Within HSE06 on r²SCAN geometries, an O atom (bonded to 1 Ga and 3 Zn; 3.14 Å from the defect) at interstitial H (charge -1; as a hydroxyl; nearest metals Zn at 2.4 Å, Zn at 2.5 Å, Zn at 2.5 Å, Ga at 2.5 Å and Zn at 2.9 Å) in amorphous multicomponent oxide with In, Ga and Zn cations in a mole ratio of 1:1:2 (remark: such values missed their lab check; a learned potential made the glass; it may ionize in a larger cell; metals trap two of the electrons, and in HSE06 such forms are almost never as stable as charge +1) is found to have an oxygen-17 quadrupolar coupling C_Q of 2.04 MHz.
the reaction of NH2OH with Ge(SiH3)4 in water to give Ge(ONH2)(SiH3)3 and SiH4 (undissociated molecules at 1 mol/L in pure water, no explicit solvent) was studied in ωB97M-V/C-PCM//B3LYP-D4 (remark: checked against only a few measurements), where its ΔG of reaction (25 °C) equals 20.8 kJ/mol.
the gas-phase formation of Cu(SiCl3) and HI from CuI and SiHCl3 by silylation was studied in transition-state theory with Eckart tunneling on CCSD(T)//ωB97X-D3(BJ) (remark: not checked against measurements; its basis overbinds saddles with such heavy atoms, so the barrier is probably too low), where its log₁₀[k_∞(100 °C)/(cm³ molec⁻¹ s⁻¹)] equals -23.2, its log₁₀[k_∞(200 °C)/(cm³ molec⁻¹ s⁻¹)] equals -20.6, its log₁₀[k_∞(300 °C)/(cm³ molec⁻¹ s⁻¹)] equals -19.1 and its log₁₀[k_∞(400 °C)/(cm³ molec⁻¹ s⁻¹)] equals -18.2.
Within r²SCAN ΔSCF on r²SCAN+rVV10 geometries, an O atom (bonded to Ru, and to Ti of the surface; one of 2 alike) of intact adsorbed RuO4 on bare anatase TiO2(101) (coverage 0.86 per nm²) (remark: not checked against measurements) is found to have an O 1s BE shift, initial-state part (reference: O bonded to Ru in gas-phase RuO4) of 0.78 eV.
An O atom (bonded to 2 In and 1 Ga; to 3 In without the defect; 3.13 Å from the defect) at an O vacancy holding two H (charge 0; as two H on metals; the missing O was bonded to 2 In and 1 Ga; nearest metals Ga at 1.9 Å, In at 2.0 Å, In at 2.1 Å, In at 3.4 Å and In at 3.8 Å) in amorphous In-Ga mixed oxide with a molar In-to-Ga ratio of 2:1 was studied in LAK on r²SCAN geometries (remark: such values missed their lab check; a learned potential made the glass; the structure isn't a minimum in HSE06; includes a lasting rearrangement of the glass), where its oxygen-17 quadrupolar coupling C_Q equals 3.79 MHz.
A surface W atom (bonded to 10 W, and to Cl and Ti of the adsorbate; 0.1 Å above the adsorbate-free surface's top heavy atom; one of 3 alike) beside the adsorbed product of the step TiCl4 → TiCl3* + Cl* on clean W(110) surface (coverage 0.88 per nm²) was studied in PBEsol ΔSCF on r²SCAN+rVV10 geometries (remark: its lab check passed, but had no case like this; the product may have lower forms), where its W 4f7/2 core-level binding energy relative to E_F (calibrated against one experimental peak) equals 31.31 eV and its W 4f7/2 core-level shift with respect to the substrate line equals -0.08 eV.
The reaction Nb-O + HBr → Nb-Br + H-O of one molecule with one Nb-O bond in glassy Nb2O5 (at one 2.15 Å bond picked for a low product, with the attacked Nb bonded to 6 O, and the leaving O to 3 Nb at angles of 100° and 103° to the bond) was studied in r²SCAN+rVV10 (remark: a learned potential made the glass; the molecule splits at another bond first; the attacked bond doesn't fully break), where its calculated E_g(Γ) of the product cell equals 2.53 eV.
the step MoO* → Mo* + O* on the Si-terminated Mo3Si(110) surface with a Si precoverage of 14.8 nm⁻² (1.35 nm² cell) was studied in rev-vdW-DF2 (remark: this method missed its lab check on clean surfaces' barriers; the surface itself rearranges; an adsorbed state may be short-lived; the layer has a lower arrangement that the search missed; the barrier may be too high, as the path starts above the reactants' lowest state; the saddle has no imaginary mode on a rigid slab; a lower path, on which other bonds change too, may exist), where its activation energy (E_a) relative to the adsorbed reactant state equals 0.70 eV.
A defect pair of a Sr atom occupying a Hf lattice site and a Cu interstitial defect in monoclinic hafnium oxide (P21/c, monoclinic) (charge +1, atom: O with 1 Cu at 1.83 Å, 2 Hf at 2.07 to 2.25 Å and 1 Sr at 2.37 Å, 1.8 Å from the defect) was studied in r²SCAN, where its O Bader charge q (ground state) equals -1.15 e and its change in O Bader charge relative to the perfect crystal equals 0.15 e.
Within DD-PBE0 on HSE06 geometries, a defect pair of an Al atom occupying a La lattice site and an Y atom occupying a La lattice site in A-type lanthanum oxide (charge +1, spin 1/2, about C1 symmetry) (remark: a lower, rearranged state exists) is found to have a net spin magnetization summed over all Al sites of 0.00 electrons, a net spin magnetization summed over all La sites of -0.01 electrons, a net spin magnetization summed over all O sites of 1.02 electrons and a net spin magnetization summed over all Y sites of -0.01 electrons.
The etch step NF3(g) → F (on 1 Zn) + F (on 2 Zn) + NF (on 1 O), with the surface's Zn-O formed, and Zn-O parted (NF3 breaking its N-F bond) on bare (10-10) surface of wurtzite ZnO (1.34 nm² cell) was studied in rev-vdW-DF2//r²SCAN+rVV10 (remark: not checked against measurements), where its E_ads of the reactant (negative if bound) equals -0.27 eV and its reaction energy from separated reactants to product equals -2.75 eV.
Within HSE06 on r²SCAN geometries, an O atom (bonded to 2 In and 1 Ga; 3.79 Å from the defect) at interstitial H (charge -1; as a hydroxyl; nearest metals In at 2.5 Å, In at 2.5 Å, Ga at 2.5 Å, Ga at 2.6 Å and In at 2.6 Å) in amorphous In-Ga mixed oxide with a molar In-to-Ga ratio of 1:2 (remark: such values missed their lab check; a learned potential made the glass; metals trap two of the electrons, and in HSE06 such forms are almost never as stable as charge +1) is found to have an oxygen-17 quadrupolar coupling C_Q of 5.19 MHz.
solid Hf(C15H39N4Si3)(NHtBu) (C15H39N4Si3 has SMILES C[Si](C)(C)[N-]CCN(CC[N-][Si](C)(C)C)CC[N-][Si](C)(C)C) (molecular crystal, space group Cc, 2 formula units per primitive cell, hypothetical packing copied from the Zr analogue, an ordered model of a disordered crystal) was studied in rev-vdW-DF2, where its mean distance between bonded hafnium and nitrogen atoms equals 2.174 Å, its shortest nonbonded H...H distance between molecules equals 2.07 Å, its shortest non-bonded C...H distance between molecules equals 2.85 Å and its shortest nonbonded C...C distance between molecules equals 3.59 Å.
B interstitial migration in niobium (Im-3m, cubic) was studied in r²SCAN+rVV10 + harmonic transition-state theory on rescaled r²SCAN geometries and vibrations (remark: the same calculation in r2SCAN missed its lab check on diffusivities), where its base-10 logarithm of the diffusivity D (m²/s) at 100 °C equals -18.2, its base-10 logarithm of the diffusivity D (m²/s) at 400 °C equals -13.0, its base-10 logarithm of the diffusivity D (m²/s) at 800 °C equals -10.6, its effective activation energy of diffusivity, −k_B d(ln D)/d(1/T), at 400 °C equals 0.86 eV and its log10 D_0 (D_0 in m²/s, T = 400 °C) equals -6.6.
the Ge-Ge bond scission of the Ge model cluster Ge(GeH3)3-GeH3 by F⁻ in the presence of NH4⁺ in water (3 further explicit waters, etchant at 1 mol/L, its parts already together, direct path with no adduct) was studied in ωB97M-V/SMD//B3LYP-D4 (remark: this method missed its lab check; ωB97M-V's barriers for Ge and SiGe are far above those from measured etch rates), where its Gibbs free energy barrier at 25 °C (largest rise from the reactants or any preceding minimum) equals 168.5 kJ/mol and its log10 k (Eyring, per bond, k in s⁻¹, 25 °C, 1 M preassociated etchant) equals -16.7.
Within G0W0@ωB97X-D3(BJ)//ωB97X-D3(BJ), gaseous IrO2F (name: fluorodioxoiridium) (remark: not checked against measurements) is found to have a negative of the energy of occupied level 1 relative to vacuum, counted from the highest, degenerate levels grouped of 10.9 eV, a negative of the energy of occupied level 2 relative to vacuum, counted from the highest, degenerate levels grouped of 11.6 eV, a negative of the energy of occupied level 3 relative to vacuum, counted from the highest, degenerate levels grouped of 13.6 eV, a negative of the energy of occupied level 4 relative to vacuum, counted from the highest, degenerate levels grouped of 14.2 eV, a negative of the energy of occupied level 5 relative to vacuum, counted from the highest, degenerate levels grouped of 14.9 eV and a negative of the energy of occupied level 6 relative to vacuum, counted from the highest, degenerate levels grouped of 16.1 eV.